Computed values

With LDA, we obtain for Ba-doped, O-deficient tetragonal Hf0.5Zr0.5O2 (P42/nmc) with Ba on 6.25% of cation sites and compensating vacancies on 3.12% of O sites (+2% biaxial strain relative to the polar phase's (001) plane, lowest-energy orientation for this phase, one Hf15Zr15Ba2O62 SQS cell) (remark: not checked against measurements; the tetragonal cell is distorted, and is tetragonal only on average) a minimum pseudocubic lattice parameter of 5.010 angstrom, a median of the three pseudocubic lattice parameters of 5.092 angstrom and a long-axis lattice parameter of the pseudocubic cell of 5.345 angstrom.
Calculations on antipolar orthorhombic (Pbca) HfO2 with Nb on 3.12% of the cation sites and N on 1.56% of the anion sites (stress-free, one quasi-random Hf31NbO63N cell) with LDA (remark: not checked against measurements) yield a minimum pseudocubic lattice parameter of 4.945 angstrom, a median of the three pseudocubic lattice parameters of 4.998 angstrom and a long-axis lattice parameter of the pseudocubic cell of 5.177 angstrom.
Calculations on HfO2:Si (P21/c monoclinic, Si on 12.5% of cation sites) with the dopants filling neighbouring cation layers in turn, the layers normal to the b axis of the polar phase (unstrained Hf28Si4O64 supercell) with HSE06 (remark: not checked against measurements; the monoclinic phase is strongly distorted) yield a minimum pseudocubic lattice parameter of 5.018 angstrom, a median of the three pseudocubic lattice parameters of 5.081 angstrom and a long-axis lattice parameter of the pseudocubic cell of 5.347 angstrom.
With GGA-PBEsol, we obtain for La-doped, O-deficient tetragonal ZrO2 (P42/nmc) with La on 6.25% of cation sites and compensating vacancies on 1.56% of O sites (-1% biaxial strain relative to the polar phase's (111) plane, lowest-energy orientation for this phase, one Zr30La2O63 SQS cell) (remark: not checked against measurements) a minimum pseudocubic lattice parameter of 5.102 angstrom, a median of the three pseudocubic lattice parameters of 5.104 angstrom and a long-axis lattice parameter of the pseudocubic cell of 5.207 angstrom.
Calculations on tetragonal (P42/nmc) ZrO2 with Ba on 6.25% of the cation sites and compensating vacancies on 3.12% of the O sites (stress-free, one quasi-random Zr30Ba2O62 cell) with GGA-PBEsol (remark: not checked against measurements; the tetragonal cell is distorted, and is tetragonal only on average) yield a minimum pseudocubic lattice parameter of 5.112 angstrom, a median of the three pseudocubic lattice parameters of 5.129 angstrom and a long-axis lattice parameter of the pseudocubic cell of 5.204 angstrom.
With r²SCAN+rVV10, we obtain for the P21/c monoclinic phase of HfO2 with In dopants at 12.5% of cation sites and charge-neutralizing O vacancies at 3.12% of sites (unstressed, disorder represented by a single Hf28In4O62 quasirandom cell) (remark: not checked against measurements) a minimum pseudocubic lattice parameter of 5.128 angstrom, a median of the three pseudocubic lattice parameters of 5.165 angstrom and a long-axis lattice parameter of the pseudocubic cell of 5.294 angstrom.
With r²SCAN+rVV10, we obtain for antipolar orthorhombic (Pbca) HfO2 with Fe on 12.5% of the cation sites and compensating vacancies on 3.12% of the O sites (stress-free, one quasi-random Hf28Fe4O62 cell) (remark: not checked against measurements; an electronic state is unsure) a minimum pseudocubic lattice parameter of 4.982 angstrom, a median of the three pseudocubic lattice parameters of 5.017 angstrom and a long-axis lattice parameter of the pseudocubic cell of 5.210 angstrom.
Calculations on orthorhombic HfO2 (Pbcn, nonpolar) doped with 12.5 cation% V and 6.25 anion% N (unstressed, disorder represented by a single Hf28V4O60N4 quasirandom cell) with GGA-PBEsol (remark: not checked against measurements) yield a minimum pseudocubic lattice parameter of 4.865 angstrom, a median of the three pseudocubic lattice parameters of 5.148 angstrom and a long-axis lattice parameter of the pseudocubic cell of 5.676 angstrom.
Calculations on Gd-Ta co-doped m-HfO2 (P21/c), 12.5 cat% Gd and 12.5 cat% Ta (unstressed, disorder represented by a single Hf24Gd4Ta4O64 quasirandom cell) with HSE06 (remark: not checked against measurements) yield a minimum pseudocubic lattice parameter of 5.155 angstrom, a median of the three pseudocubic lattice parameters of 5.208 angstrom and a long-axis lattice parameter of the pseudocubic cell of 5.331 angstrom.
Calculations on monoclinic ZrO2 (P21/c) with compensating vacancies on 1.56% of the O sites and 6.25 cat.% Y successively filling adjacent cation planes perpendicular to the b axis of the polar phase (unstrained Zr30Y2O63 supercell) with r²SCAN yield a minimum pseudocubic lattice parameter of 5.174 angstrom, a median of the three pseudocubic lattice parameters of 5.237 angstrom and a long-axis lattice parameter of the pseudocubic cell of 5.345 angstrom.
With r²SCAN, we obtain for antipolar orthorhombic (Pbca) HfO2 doped with 6.25 cat.% Ce (-2% biaxial strain relative to the polar phase's (001) plane, lowest-energy orientation for this phase, one Hf30Ce2O64 SQS cell) (remark: not checked against measurements) a minimum pseudocubic lattice parameter of 4.957 angstrom, a median of the three pseudocubic lattice parameters of 5.163 angstrom and a long-axis lattice parameter of the pseudocubic cell of 5.258 angstrom.
Calculations on Ga-P co-doped m-HfO2 (P21/c), 9.38 cat% Ga and 9.38 cat% P (unstressed, disorder represented by a single Hf26Ga3P3O64 quasirandom cell) with r²SCAN (remark: not checked against measurements) yield a minimum pseudocubic lattice parameter of 5.075 angstrom, a median of the three pseudocubic lattice parameters of 5.185 angstrom and a long-axis lattice parameter of the pseudocubic cell of 5.352 angstrom.
With LDA, we obtain for the antipolar Pbca polymorph of ZrO2 co-substituted with gadolinium (12.5% of metal sites) and silicon (6.25% of metal sites) and compensated by oxygen vacancies (3.12% of oxygen sites) (unstressed, disorder represented by a single Zr26Gd4Si2O62 quasirandom cell) (remark: not checked against measurements) a minimum pseudocubic lattice parameter of 5.030 angstrom, a median of the three pseudocubic lattice parameters of 5.079 angstrom and a long-axis lattice parameter of the pseudocubic cell of 5.204 angstrom.
With GGA-PBEsol, we obtain for monoclinic (P21/c) ZrO2 with Ba on 6.25% of the cation sites and Mo on 6.25% of the cation sites (stress-free, one quasi-random Zr28Ba2Mo2O64 cell) (remark: not checked against measurements) a minimum pseudocubic lattice parameter of 5.193 angstrom, a median of the three pseudocubic lattice parameters of 5.199 angstrom and a long-axis lattice parameter of the pseudocubic cell of 5.412 angstrom.
Calculations on the tetragonal polymorph of ZrO2 (P42/nmc) with titanium replacing 6.25% of the host cations (-3% biaxial strain relative to the polar phase's (001) plane, lowest-energy orientation for this phase, one Zr30Ti2O64 SQS cell) with r²SCAN+rVV10 (remark: not checked against measurements) yield a minimum pseudocubic lattice parameter of 4.889 angstrom, a median of the three pseudocubic lattice parameters of 5.106 angstrom and a long-axis lattice parameter of the pseudocubic cell of 5.268 angstrom.
With HSE06, we obtain for P42/nmc tetragonal ZrO2:(Sc,Cl), Sc on 3.12% of cation sites, Cl on 1.56% of anion sites (unstressed, disorder represented by a single Zr31ScO63Cl quasirandom cell) (remark: not checked against measurements; the tetragonal cell is distorted, and is tetragonal only on average) a minimum pseudocubic lattice parameter of 5.114 angstrom, a median of the three pseudocubic lattice parameters of 5.128 angstrom and a long-axis lattice parameter of the pseudocubic cell of 5.277 angstrom.
With r²SCAN, we obtain for La,Ta co-doped antipolar orthorhombic Pbca HfO2 with 6.25% La and 6.25% Ta on the cation sites (unstressed, disorder represented by a single Hf28La2Ta2O64 quasirandom cell) (remark: not checked against measurements) a minimum pseudocubic lattice parameter of 5.046 angstrom, a median of the three pseudocubic lattice parameters of 5.098 angstrom and a long-axis lattice parameter of the pseudocubic cell of 5.249 angstrom.
Calculations on the tetragonal polymorph of ZrO2 (P42/nmc) with cerium replacing 6.25% of the host cations (-2% biaxial strain relative to the polar phase's (111) plane, lowest-energy orientation for this phase, one Zr30Ce2O64 SQS cell) with LDA (remark: not checked against measurements) yield a minimum pseudocubic lattice parameter of 5.030 angstrom, a median of the three pseudocubic lattice parameters of 5.036 angstrom and a long-axis lattice parameter of the pseudocubic cell of 5.121 angstrom.
With HSE06, we obtain for P42/nmc Hf0.5Zr0.5O2 containing 6.25 cation% La, 3.12 cation% Ce and compensating vacancies on 1.56% of O sites (unstressed, disorder represented by a single Zr15Hf14La2CeO63 quasirandom cell) (remark: not checked against measurements) a minimum pseudocubic lattice parameter of 5.119 angstrom, a median of the three pseudocubic lattice parameters of 5.128 angstrom and a long-axis lattice parameter of the pseudocubic cell of 5.202 angstrom.
With r²SCAN+rVV10, we obtain for Gd-doped, O-deficient tetragonal HfO2 (P42/nmc) with Gd on 6.25% of cation sites and compensating vacancies on 1.56% of O sites (0% biaxial strain relative to the polar phase's (111) plane, lowest-energy orientation for this phase, one Hf30Gd2O63 SQS cell) (remark: not checked against measurements; the tetragonal cell is distorted, and is tetragonal only on average) a minimum pseudocubic lattice parameter of 5.080 angstrom, a median of the three pseudocubic lattice parameters of 5.095 angstrom and a long-axis lattice parameter of the pseudocubic cell of 5.167 angstrom.
With r²SCAN, we obtain for Mg-doped polar orthorhombic Hf0.5Zr0.5O2 (Pca2₁) with Mg on 3.12% of cation sites and charge-compensating vacancies on 1.56% of O sites (+3% biaxial strain relative to the polar phase's (111) plane, lowest-energy orientation for this phase, one Zr16Hf15MgO63 SQS cell) (remark: not checked against measurements) a minimum pseudocubic lattice parameter of 5.117 angstrom, a median of the three pseudocubic lattice parameters of 5.130 angstrom and a long-axis lattice parameter of the pseudocubic cell of 5.338 angstrom.
With r²SCAN, we obtain for Ba-doped, O-deficient tetragonal Hf0.5Zr0.5O2 (P42/nmc) with Ba on 3.12% of cation sites and compensating vacancies on 1.56% of O sites (+1% biaxial strain relative to the polar phase's (001) plane, lowest-energy orientation for this phase, one Zr16Hf15BaO63 SQS cell) (remark: not checked against measurements; the tetragonal cell is distorted, and is tetragonal only on average) a minimum pseudocubic lattice parameter of 5.105 angstrom, a median of the three pseudocubic lattice parameters of 5.122 angstrom and a long-axis lattice parameter of the pseudocubic cell of 5.341 angstrom.
Calculations on antipolar orthorhombic (Pbca) Hf0.5Zr0.5O2 doped with 6.25 cat.% Te (unstressed, disorder represented by a single Hf15Zr15Te2O64 quasirandom cell) with GGA-PBEsol (remark: not checked against measurements) yield a minimum pseudocubic lattice parameter of 5.025 angstrom, a median of the three pseudocubic lattice parameters of 5.079 angstrom and a long-axis lattice parameter of the pseudocubic cell of 5.247 angstrom.
Calculations on the tetragonal polymorph of ZrO2 (P42/nmc) with cerium replacing 12.5% of the host cations (0% biaxial strain relative to the polar phase's (001) plane, lowest-energy orientation for this phase, one Zr28Ce4O64 SQS cell) with r²SCAN (remark: not checked against measurements) yield a minimum pseudocubic lattice parameter of 5.123 angstrom, a median of the three pseudocubic lattice parameters of 5.133 angstrom and a long-axis lattice parameter of the pseudocubic cell of 5.323 angstrom.
Calculations on Sr-doped, O-deficient tetragonal ZrO2 (P42/nmc) with Sr on 3.12% of cation sites and compensating vacancies on 1.56% of O sites (-1% biaxial strain relative to the polar phase's (001) plane, lowest-energy orientation for this phase, one Zr31SrO63 SQS cell) with GGA-PBEsol (remark: not checked against measurements) yield a minimum pseudocubic lattice parameter of 5.005 angstrom, a median of the three pseudocubic lattice parameters of 5.106 angstrom and a long-axis lattice parameter of the pseudocubic cell of 5.214 angstrom.
With HSE06, we obtain for tetragonal (P42/nmc) HfO2 with La on 6.25% of the cation sites, Si on 3.12% of the cation sites and compensating vacancies on 1.56% of the O sites (stress-free, one quasi-random Hf29La2SiO63 cell) (remark: not checked against measurements; the tetragonal cell is distorted, and is tetragonal only on average) a minimum pseudocubic lattice parameter of 5.107 angstrom, a median of the three pseudocubic lattice parameters of 5.127 angstrom and a long-axis lattice parameter of the pseudocubic cell of 5.199 angstrom.
With LDA, we obtain for antipolar orthorhombic (Pbca) Hf0.5Zr0.5O2 with Ca on 3.12% of the cation sites and compensating vacancies on 1.56% of the O sites (clamped to the polar phase's (111) plane at +3% biaxial strain, in its own lowest orientation, one quasi-random Zr16Hf15CaO63 cell) (remark: not checked against measurements) a minimum pseudocubic lattice parameter of 5.054 angstrom, a median of the three pseudocubic lattice parameters of 5.089 angstrom and a long-axis lattice parameter of the pseudocubic cell of 5.265 angstrom.
Calculations on antipolar orthorhombic (Pbca) Hf0.5Zr0.5O2 (clamped to the polar phase's (111) plane at -3% biaxial strain, in its own lowest orientation, one quasi-random Hf16Zr16O64 cell) with r²SCAN (remark: not checked against measurements) yield a minimum pseudocubic lattice parameter of 4.978 angstrom, a median of the three pseudocubic lattice parameters of 5.028 angstrom and a long-axis lattice parameter of the pseudocubic cell of 5.192 angstrom.
Calculations on the antipolar Pbca polymorph of ZrO2 co-substituted with lanthanum (6.25% of metal sites) and germanium (3.12% of metal sites) and compensated by oxygen vacancies (1.56% of oxygen sites) (unstressed, disorder represented by a single Zr29La2GeO63 quasirandom cell) with GGA-PBEsol (remark: not checked against measurements) yield a minimum pseudocubic lattice parameter of 5.051 angstrom, a median of the three pseudocubic lattice parameters of 5.105 angstrom and a long-axis lattice parameter of the pseudocubic cell of 5.255 angstrom.
Calculations on N:ZrO2 (antipolar Pbca, N on 6.25% of anion sites, compensating V_O on 3.12% of O sites) (unstrained Zr32O58N4 supercell) with r²SCAN (remark: not checked against measurements) yield a minimum pseudocubic lattice parameter of 5.071 angstrom, a median of the three pseudocubic lattice parameters of 5.122 angstrom and a long-axis lattice parameter of the pseudocubic cell of 5.243 angstrom.
Calculations on the P21/c monoclinic phase of HfO2 with Sc dopants at 6.25% of cation sites and charge-neutralizing O vacancies at 1.56% of sites (0% biaxial strain relative to the polar phase's (001) plane, lowest-energy orientation for this phase, one Hf30Sc2O63 SQS cell) with r²SCAN+rVV10 (remark: not checked against measurements) yield a minimum pseudocubic lattice parameter of 5.019 angstrom, a median of the three pseudocubic lattice parameters of 5.224 angstrom and a long-axis lattice parameter of the pseudocubic cell of 5.250 angstrom.
Calculations on Zn-doped, O-deficient tetragonal Hf0.5Zr0.5O2 (P42/nmc) with Zn on 3.12% of cation sites and compensating vacancies on 1.56% of O sites (+2% biaxial strain relative to the polar phase's (001) plane, lowest-energy orientation for this phase, one Zr16Hf15ZnO63 SQS cell) with LDA (remark: not checked against measurements; the tetragonal cell is distorted, and is tetragonal only on average) yield a minimum pseudocubic lattice parameter of 4.978 angstrom, a median of the three pseudocubic lattice parameters of 5.095 angstrom and a long-axis lattice parameter of the pseudocubic cell of 5.294 angstrom.